DFT results

Crystal, Space group, Method, Fermi-level DOS including spin-orbit effects [per eV per atom], Cohesive energy with SOC [eV atom⁻¹]
Fe₄NiPt₃, C2/m, r2SCAN meta-GGA, 0.54, 5.08